With r²SCAN, we obtain for Sc$_{2}$TiRu$_{5}$Si$_{2}$ (space group P4/mbm, tetragonal) a reflectivity (450 nm) of 52 %, a reflectivity (550 nm) of 52 %, a reflectivity (633 nm) of 50 % and a reflectivity (650 nm) of 50 %.